Calculated properties

- (2×2)-O/Ru(0001) with 1/4 ML of O at hcp sites, inhibitor layer of butanethiol (bound by BuSH → C4H9S* + ½ H2), cell footprint 1.76 nm²: RPBE//r2SCAN+rVV10 (remark: r2SCAN+rVV10 missed its lab check on layers' densities and losses) saturation uptake per unit area, until sites run out or further molecules gain over 1.6 eV less than the first 5.7 molecules per nm²
- clean TiN(100), inhibitor layer of octylphosphonic acid (bound by OctPO3H2 → PC8H18O3* + ½ H2), cell footprint 1.78 nm²: r2SCAN+rVV10 (remark: this method missed its lab check on layers' densities and losses; its electronic state is in doubt; the layer may not be full) saturation uptake per unit area, until sites run out or further molecules gain over 2.0 eV less than the first 5.0 molecules per nm²
- amorphous HfO₂ with 6.7 OH/nm², inhibitor layer of p-toluidine (bound by toluidine + OH* → C7H8N* + H2O), cell footprint 1.19 nm²: ωB97M-V//r2SCAN+rVV10 (remark: r2SCAN+rVV10 missed its lab check on layers' densities and losses; one patch of a glass that a learned potential made; the full layer is unfavourable at 200 °C and 100 Pa) saturation uptake per unit area, until sites run out or further molecules gain over 0.5 eV less than the first 4.2 molecules per nm²
- bare cubic-phase TaN(100) with a distortion, inhibitor layer of 3-hexyne (bound by hexyne → C6H9* + ½ H2), cell footprint 1.54 nm²: rev-vdW-DF2//r2SCAN+rVV10 (remark: r2SCAN+rVV10 missed its lab check on layers' densities and losses; its electronic state is in doubt) saturation uptake per unit area, until sites run out or further molecules gain over 1.5 eV less than the first 3.2 molecules per nm²
- W(110) (clean surface), inhibitor layer of benzenethiol (bound by PhSH → C6H5S* + ½ H2), cell footprint 1.48 nm²: r2SCAN+rVV10 (remark: this method missed its lab check on layers' densities and losses) saturation uptake per unit area, until sites run out or further molecules gain over 2.0 eV less than the first 2.0 molecules per nm²
- amorphous TiO₂ with 4.1 OH/nm², inhibitor layer of trimethoxy(propyl)silane (bound by Si(nPr)(OMe)3 + H* → SiC5H13O2* + CH4O), cell footprint 1.46 nm²: optB88-vdW//r2SCAN+rVV10 (remark: r2SCAN+rVV10 missed its lab check on layers' densities and losses; one patch of a glass that a learned potential made; sensitive to the site) saturation uptake per unit area, until sites run out or further molecules gain over 0.9 eV less than the first 2.7 molecules per nm²
- bare Ta(110), inhibitor layer of aniline (bound by aniline → C6H6N* + ½ H2), 1.23 nm² cell: optB88-vdW//r2SCAN+rVV10 (remark: r2SCAN+rVV10 missed its lab check on layers' densities and losses) saturation uptake per unit area, until sites run out or further molecules gain over 2.0 eV less than the first 2.4 molecules per nm²
- amorphous WO3 with 4.1 OH per nm² (a model of tungsten's native oxide), inhibitor layer of trimethoxy(propyl)silane (bound by Si(nPr)(OMe)3 + H* → SiC5H13O2* + CH4O), 1.46 nm² cell: ωB97M-V//r2SCAN+rVV10 (remark: r2SCAN+rVV10 missed its lab check on layers' densities and losses; one patch of a glass that a learned potential made) saturation uptake per unit area, until sites run out or further molecules gain over 0.5 eV less than the first 2.0 molecules per nm²
- amorphous Al2O3 with 7.2 OH per nm², inhibitor layer of (3-aminopropyl)triethoxysilane (bound by APTES + H* → SiC7H18NO2* + C2H6O), 1.11 nm² cell: optB88-vdW//r2SCAN+rVV10 (remark: r2SCAN+rVV10 missed its lab check on layers' densities and losses; one more molecule would fit; one patch of a glass that a learned potential made; the slab has a lower form) saturation uptake per unit area, until sites run out or further molecules gain over 0.9 eV less than the first 0.9 molecules per nm²
- Cu(111) (clean surface), inhibitor layer of CF3C2H4SH (bound by CF3C2H4SH → C3H4SF3* + ½ H2), cell footprint 1.48 nm²: optB88-vdW//r2SCAN+rVV10 (remark: r2SCAN+rVV10 missed its lab check on layers' densities and losses) saturation uptake per unit area, until sites run out or further molecules gain over 0.9 eV less than the first 6.1 molecules per nm²
- bare Mo(110), inhibitor layer of benzenethiol (bound by PhSH → C6H5S* + ½ H2), 1.54 nm² cell: rev-vdW-DF2//r2SCAN+rVV10 (remark: r2SCAN+rVV10 missed its lab check on layers' densities and losses) saturation uptake per unit area, until sites run out or further molecules gain over 2.0 eV less than the first 2.0 molecules per nm²
- Si₀.₅Ge₀.₅(100) with OH on each dimer's Si and H on its Ge, on alternate sides of the row, inhibitor layer of butanethiol (bound by BuSH → C4H9S* + H*, opening a bond of the surface), cell footprint 1.22 nm²: optB88-vdW//r2SCAN+rVV10 (remark: r2SCAN+rVV10 missed its lab check on layers' densities and losses; one more molecule would fit; this layer may not form) saturation uptake per unit area, until sites run out or further molecules gain over 0.5 eV less than the first 1.6 molecules per nm²
- clean NiAl(110), inhibitor layer of butanethiol (bound by BuSH → C4H9S* + ½ H2), cell footprint 0.92 nm²: r2SCAN+rVV10 (remark: this method missed its lab check on layers' densities and losses) saturation uptake per unit area, until sites run out or further molecules gain over 0.9 eV less than the first 6.5 molecules per nm²
- bare Ir(111), inhibitor layer of butanethiol (bound by BuSH → C4H9S* + ½ H2), 1.59 nm² cell: RPBE//r2SCAN+rVV10 (remark: r2SCAN+rVV10 missed its lab check on layers' densities and losses) saturation uptake per unit area, until sites run out or further molecules gain over 1.9 eV less than the first 5.0 molecules per nm²
- wurtzite CoO(0001) with 5.7 bridging OH per nm² (a model of cobalt's native oxide), inhibitor layer of ethanol (bound by EtOH + OH* → C2H5O* + H2O), 1.40 nm² cell: r2SCAN+rVV10 (remark: this method missed its lab check on layers' densities and losses) saturation uptake per unit area, until sites run out or further molecules gain over 0.9 eV less than the first 5.7 molecules per nm²
- bare tetragonal W2N(001), of the β-Mo2N type, inhibitor layer of (dimethylamino)trimethylsilane (bound by SiMe3(NMe2) → SiC5H14N* + ½ H2), 1.46 nm² cell: optB88-vdW//r2SCAN+rVV10 (remark: r2SCAN+rVV10 missed its lab check on layers' densities and losses; its electronic state is in doubt; the slab has a lower form) saturation uptake per unit area, until sites run out or further molecules gain over 1.3 eV less than the first 2.7 molecules per nm²
- a-Si₃N₄ surface bearing 4.3 NH₂ groups and 4.3 NH groups per nm², inhibitor layer of octylphosphonic acid (bound by OctPO3H2 + NH2* → PC8H18O3* + NH3), cell footprint 1.16 nm²: rev-vdW-DF2//r2SCAN+rVV10 (remark: r2SCAN+rVV10 missed its lab check on layers' densities and losses; one patch of a glass that a learned potential made; the slab has a lower form) saturation uptake per unit area, until sites run out or further molecules gain over 0.9 eV less than the first 4.3 molecules per nm²